Relaxed structures from a DFT study of Sc on Bi's site in BiSbTe3 (P2/m)

They can include metastable forms and reference structures, such as a clean host or a free molecule. Learned potentials proposed many of the starting structures, and made any amorphous part.

A periodic cell (Bi9Sb10ScTe30), relaxed in r2SCAN+rVV10:
50
Lattice="-7.5259 8.6777 0.0044 5.0161 4.3389 10.3884 2.5098 8.6777 -10.3928" pbc="T T T"
Sb 1.319 10.844 -8.382
Bi -2.521 13.057 -8.357
Te -3.734 15.339 -6.788
Te 0.098 8.67 -6.698
Te 0.097 13.009 -6.699
Te -1.206 6.507 -3.759
Te -1.216 10.844 -3.764
Te 2.432 8.673 -3.701
Te -5.106 13.032 -3.69
Te 2.447 13.006 -3.694
Te -1.201 15.157 -3.727
Sb 1.241 6.493 -1.981
Bi -2.5 8.67 -2.041
Sb 1.24 10.814 -1.988
Sb -6.294 10.852 -2.015
Bi -2.493 13.013 -2.025
Bi 5.008 12.984 -2.032
Bi -2.506 17.327 -2.01
Sb 1.26 15.157 -1.944
Te 0.007 4.334 -0.008
Te -0.004 8.68 -0.002
Te 3.753 10.849 -0.003
Te 0.006 13.007 0
Te -3.762 15.175 0.01
Te 3.772 15.188 0.004
Te 0.006 17.35 0.001
Te -3.831 6.59 0.053
Te -7.443 8.668 0.062
Te -3.805 10.767 0.069
Sc -5.031 8.686 1.816
Bi 2.486 4.317 2.048
Sb -1.269 6.519 1.995
Bi 2.489 8.68 2.043
Sb -1.258 10.842 2.004
Sb 6.316 10.875 1.992
Bi 2.498 13.036 2.036
Sb -1.241 15.195 2.002
Te -2.605 8.676 3.528
Te 1.308 2.032 3.636
Te 5.113 8.675 3.686
Te -2.432 12.998 3.7
Te 1.18 6.504 3.759
Te 1.197 10.838 3.763
Te 1.21 15.208 3.762
Te 3.797 6.521 6.635
Te -3.711 10.825 6.635
Te -0.102 8.675 6.703
Te -0.091 13.03 6.684
Bi 2.516 8.663 8.354
Sb -1.271 10.826 8.376

A periodic cell (Bi9Sb10ScTe30, charge +2), relaxed in r2SCAN+rVV10:
50
Lattice="-7.5259 8.6777 0.0044 5.0161 4.3389 10.3884 2.5098 8.6777 -10.3928" pbc="T T T"
Bi -2.403 12.916 -8.479
Sb 1.257 10.743 -8.387
Te -0.045 8.674 -6.684
Te 3.713 10.054 -6.684
Te 0.131 12.97 -6.705
Te -3.78 15.907 -6.664
Te -1.174 6.513 -3.759
Te -1.198 10.875 -3.759
Te -1.207 15.195 -3.769
Te 2.438 12.987 -3.677
Te -5.102 13.085 -3.691
Te 2.359 8.705 -3.517
Bi -2.464 8.679 -2.072
Bi 5.06 12.946 -2.125
Bi -2.502 13.034 -2.08
Bi -2.466 17.387 -2.052
Sb -6.289 10.843 -2.031
Sb 1.211 15.183 -1.952
Sb 1.194 6.467 -1.896
Sb 1.201 10.868 -1.897
Te -0.002 4.263 0.001
Te -3.779 6.521 -0.021
Te -7.434 8.665 0.005
Te 0 8.683 0.03
Te -3.764 10.809 0.032
Te 3.777 10.892 0.028
Te -0.038 13.089 0.025
Te 0.001 17.354 0.048
Te 3.732 6.483 0.098
Te 3.742 15.21 0.072
Sc -4.857 8.654 1.581
Bi 2.609 4.458 1.936
Sb -1.2 6.475 2
Sb -1.257 10.858 2.024
Sb 6.199 10.958 2.017
Bi 2.479 8.742 2.095
Bi 2.378 12.997 2.062
Sb -1.189 15.263 2.061
Te -2.566 8.654 3.472
Te 5.128 8.74 3.728
Te -2.437 13.003 3.718
Te 1.216 6.502 3.759
Te 1.154 10.843 3.826
Te 1.224 15.249 3.792
Te 3.84 6.498 6.573
Te -3.704 10.809 6.588
Te -0.099 8.662 6.688
Te -0.078 12.999 6.679
Bi 2.56 8.634 8.27
Sb -1.203 10.826 8.375

A periodic cell (Bi19Sb20ScTe60), relaxed in r2SCAN+rVV10:
100
Lattice="10.0357 4.3389 -10.3972 -2.5098 13.0166 10.3928 12.5419 4.3389 10.384" pbc="T T T"
Te 11.307 6.358 -6.779
Te 7.609 4.343 -6.688
Te 13.87 6.515 -3.75
Te 9.962 4.338 -3.688
Te 6.324 6.48 -3.738
Te 9.961 8.664 -3.69
Bi 5.03 4.341 -2.021
Sb 8.772 6.5 -1.979
Sb 16.295 6.501 -1.98
Bi 12.548 8.679 -2.018
Sb 8.764 10.832 -1.986
Te 7.517 4.337 0.005
Te 3.756 6.498 0.007
Te 11.283 6.508 0.008
Te 7.522 8.676 0.006
Te 15.053 8.687 0.013
Te 11.284 10.857 0.003
Te 18.822 10.855 0.002
Te 7.52 13.014 -0.003
Te 15.05 13.029 0.006
Te 3.705 2.086 0.059
Te 11.229 15.276 0.058
Te 7.622 17.357 0.056
Sc 10.018 17.358 1.819
Bi 2.493 4.308 2.049
Bi 10.012 4.335 2.037
Sb 6.274 6.506 1.998
Sb 13.809 6.517 1.996
Bi 2.494 8.667 2.042
Bi 10.017 8.687 2.037
Bi 17.557 8.681 2.031
Sb 21.37 10.84 2.005
Sb 6.283 10.855 1.998
Sb 13.802 10.857 1.997
Bi 10.013 13.041 2.037
Bi 17.549 13.022 2.038
Sb 6.314 15.201 2.004
Sb 13.778 15.209 2.006
Te 12.424 17.359 3.545
Te 8.801 15.344 3.61
Te 5.087 4.339 3.71
Te 5.087 8.686 3.7
Te 12.611 8.686 3.698
Te 5.094 13.029 3.695
Te 12.606 13.031 3.702
Te 20.142 13.015 3.692
Te 1.182 6.502 3.769
Te 8.706 6.515 3.764
Te 16.237 6.519 3.762
Te 8.708 10.863 3.763
Te 16.232 10.855 3.763
Te 16.219 15.197 3.754
Te 11.36 6.5 6.639
Te 3.826 10.848 6.64
Te 11.356 10.846 6.631
Te 3.823 15.175 6.644
Te 11.354 15.188 6.629
Te 18.877 15.166 6.629
Te 7.471 4.34 6.72
Te 3.826 6.524 6.662
Te -0.076 8.674 6.71
Te 7.449 8.677 6.707
Te 14.978 8.671 6.702
Te 7.455 13.022 6.696
Te 14.974 13.012 6.698
Te 14.964 17.355 6.692
Bi 10.033 4.339 8.367
Sb 6.274 6.525 8.441
Sb 13.781 6.514 8.379
Bi 2.522 8.674 8.367
Bi 10.045 8.687 8.365
Sb -1.274 10.832 8.394
Sb 13.78 10.849 8.405
Sb 6.265 10.86 8.403
Bi 2.52 13.017 8.352
Bi 10.044 13.025 8.358
Bi 17.559 13.012 8.372
Sb 6.264 15.184 8.403
Sb 13.777 15.187 8.394
Bi 17.559 17.348 8.358
Bi 10.046 17.361 8.361
Te 12.541 8.677 10.39
Te 8.776 10.85 10.394
Te 5.009 13.019 10.394
Te 12.538 13.014 10.393
Te 8.774 15.188 10.394
Te 16.3 15.183 10.393
Te 12.539 17.356 10.396
Te 16.307 19.53 10.389
Sb 11.299 10.845 12.392
Bi 7.502 13.02 12.427
Sb 3.738 15.167 12.399
Sb 11.293 15.187 12.389
Bi 15.044 17.363 12.423
Te 10.099 13.018 14.088
Te 13.727 15.192 14.147
Te 10.099 17.36 14.086
Te 6.178 15.188 14.154
Te 8.845 15.184 17.031
Te 12.464 17.349 17.08

A periodic cell (Bi9Sb10ScTe30), relaxed in HSE06:
50
Lattice="-7.5259 8.6777 0.0044 5.0161 4.3389 10.3884 2.5098 8.6777 -10.3928" pbc="T T T"
Sb 1.324 10.853 -8.389
Bi -2.519 13.064 -8.368
Te -3.734 15.347 -6.83
Te 0.11 8.67 -6.737
Te 0.098 13.014 -6.731
Te -1.203 6.507 -3.719
Te 2.421 8.673 -3.663
Te -1.206 10.838 -3.724
Te 2.443 13.014 -3.653
Te -1.198 15.147 -3.678
Te -5.118 13.021 -3.649
Sb 1.242 6.49 -1.977
Bi -2.498 8.668 -2.029
Sb -6.292 10.847 -2.005
Sb 1.245 10.81 -1.979
Bi -2.491 13.01 -2.018
Bi 4.997 12.98 -2.021
Bi -2.509 17.323 -1.995
Sb 1.264 15.157 -1.931
Te 0.005 4.337 -0.014
Te -0.001 8.682 -0.006
Te 3.754 10.847 -0.009
Te 0.009 13.01 -0.006
Te -3.761 15.176 0.005
Te 3.763 15.185 -0.002
Te 0.009 17.345 -0.002
Te -3.835 6.598 0.061
Te -7.437 8.671 0.07
Te -3.811 10.756 0.075
Sc -5.031 8.685 1.791
Bi 2.484 4.313 2.031
Sb -1.274 6.528 1.997
Bi 2.489 8.686 2.031
Sb -1.265 10.844 2.005
Sb 6.322 10.882 1.989
Bi 2.498 13.038 2.02
Sb -1.241 15.201 1.998
Te -2.607 8.679 3.493
Te 1.301 2.024 3.593
Te 1.179 6.506 3.715
Te 5.115 8.672 3.65
Te 1.193 10.847 3.724
Te -2.43 12.997 3.666
Te 1.202 15.203 3.722
Te 3.802 6.521 6.674
Te -0.095 8.678 6.744
Te -3.705 10.826 6.676
Te -0.092 13.03 6.715
Bi 2.52 8.655 8.362
Sb -1.267 10.824 8.376

A periodic cell (Bi9Sb10ScTe30, charge +2), relaxed in HSE06:
50
Lattice="-7.5259 8.6777 0.0044 5.0161 4.3389 10.3884 2.5098 8.6777 -10.3928" pbc="T T T"
Bi -2.381 12.895 -8.503
Sb 1.253 10.728 -8.398
Te -0.047 8.667 -6.717
Te 3.695 10.036 -6.694
Te 0.144 12.958 -6.744
Te -3.804 15.949 -6.691
Te -1.164 6.512 -3.735
Te -1.184 10.865 -3.723
Te -5.113 13.067 -3.655
Te -1.203 15.194 -3.727
Te 2.433 12.998 -3.626
Te 2.368 8.7 -3.497
Bi -2.466 8.672 -2.058
Bi 5.059 12.937 -2.123
Bi -2.504 13.026 -2.08
Sb -6.29 10.833 -2.013
Bi -2.46 17.391 -2.042
Sb 1.197 6.461 -1.898
Sb 1.208 10.857 -1.899
Sb 1.204 15.187 -1.944
Te -0.003 4.259 -0.007
Te -3.794 6.53 -0.013
Te -7.429 8.673 0.009
Te 0.002 8.682 0.025
Te -3.769 10.808 0.038
Te 3.782 10.889 0.03
Te -0.036 13.09 0.019
Te 3.726 6.48 0.095
Te 3.745 15.212 0.077
Te 0.007 17.348 0.05
Sc -4.874 8.662 1.566
Bi 2.627 4.482 1.916
Sb -1.199 6.481 2.005
Sb -1.267 10.858 2.031
Sb 6.183 10.972 2.006
Bi 2.368 12.992 2.05
Bi 2.476 8.75 2.083
Sb -1.185 15.276 2.055
Te -2.585 8.652 3.433
Te 1.217 6.516 3.722
Te 5.128 8.751 3.698
Te -2.432 13.005 3.69
Te 1.15 10.844 3.797
Te 1.224 15.24 3.751
Te 3.847 6.495 6.605
Te -3.701 10.807 6.627
Te -0.085 8.676 6.728
Te -0.085 12.993 6.702
Bi 2.575 8.637 8.277
Sb -1.191 10.828 8.381

A periodic cell (Bi9Sb10ScTe30), relaxed in DD-RSH-CAM:
50
Lattice="-7.5259 8.6777 0.0044 5.0161 4.3389 10.3884 2.5098 8.6777 -10.3928" pbc="T T T"
Sb 1.324 10.85 -8.384
Bi -2.517 13.061 -8.355
Te -3.73 15.353 -6.808
Te 0.111 8.668 -6.711
Te 0.101 13.009 -6.705
Te -1.211 10.84 -3.754
Te -1.206 6.508 -3.75
Te 2.42 8.676 -3.688
Te -5.121 13.025 -3.674
Te 2.439 13.014 -3.68
Te -1.2 15.148 -3.707
Sb 1.242 6.493 -1.982
Bi -2.501 8.669 -2.041
Sb -6.294 10.85 -2.011
Sb 1.244 10.814 -1.986
Bi -2.495 13.009 -2.03
Bi 4.998 12.982 -2.033
Bi -2.51 17.324 -2.009
Sb 1.262 15.159 -1.939
Te 0.006 4.337 -0.013
Te -0.002 8.681 -0.004
Te 3.754 10.848 -0.007
Te 0.008 13.008 -0.004
Te -3.761 15.174 0.008
Te 3.766 15.187 0.001
Te 0.009 17.346 0
Te -3.837 6.599 0.062
Te -7.436 8.669 0.071
Te -3.81 10.756 0.077
Sc -5.03 8.685 1.805
Bi 2.487 4.314 2.044
Sb -1.272 6.524 2.002
Bi 2.491 8.685 2.044
Sb -1.262 10.844 2.009
Sb 6.319 10.877 1.994
Bi 2.501 13.037 2.034
Sb -1.24 15.198 2.003
Te -2.612 8.678 3.51
Te 1.311 2.017 3.618
Te 1.181 6.504 3.747
Te 5.118 8.671 3.676
Te -2.427 12.995 3.692
Te 1.197 10.845 3.754
Te 1.206 15.203 3.753
Te 3.798 6.521 6.644
Te -3.708 10.826 6.646
Te -0.098 8.677 6.72
Te -0.095 13.033 6.69
Bi 2.517 8.658 8.349
Sb -1.267 10.826 8.372

A periodic cell (Bi9Sb10ScTe30, charge +2), relaxed in DD-RSH-CAM:
50
Lattice="-7.5259 8.6777 0.0044 5.0161 4.3389 10.3884 2.5098 8.6777 -10.3928" pbc="T T T"
Bi -2.391 12.912 -8.483
Sb 1.255 10.735 -8.392
Te -0.038 8.667 -6.693
Te 3.704 10.04 -6.683
Te 0.14 12.961 -6.719
Te -3.785 15.93 -6.671
Te -1.168 6.512 -3.76
Te -1.192 10.869 -3.752
Te -1.206 15.194 -3.757
Te 2.429 12.993 -3.652
Te -5.117 13.075 -3.679
Te 2.36 8.705 -3.52
Bi -2.469 8.674 -2.073
Bi 5.058 12.943 -2.133
Bi -2.506 13.03 -2.091
Bi -2.466 17.387 -2.053
Sb -6.29 10.836 -2.024
Sb 1.207 15.188 -1.951
Sb 1.197 6.465 -1.9
Sb 1.205 10.861 -1.9
Te -0.004 4.261 -0.006
Te -3.79 6.529 -0.016
Te -7.427 8.671 0.011
Te 0.001 8.682 0.028
Te -3.766 10.807 0.038
Te 3.78 10.891 0.028
Te -0.038 13.091 0.021
Te 0.004 17.347 0.049
Te 3.728 6.481 0.098
Te 3.744 15.211 0.077
Sc -4.87 8.658 1.576
Bi 2.616 4.466 1.933
Sb -1.199 6.479 2.01
Sb -1.261 10.858 2.036
Sb 6.194 10.966 2.016
Bi 2.481 8.746 2.095
Bi 2.378 12.996 2.063
Sb -1.189 15.269 2.064
Te -2.589 8.651 3.449
Te 5.133 8.747 3.724
Te -2.435 13 3.715
Te 1.221 6.509 3.752
Te 1.155 10.842 3.826
Te 1.228 15.247 3.781
Te 3.845 6.498 6.573
Te -3.7 10.808 6.603
Te -0.088 8.675 6.704
Te -0.089 12.997 6.677
Bi 2.568 8.633 8.266
Sb -1.197 10.83 8.376
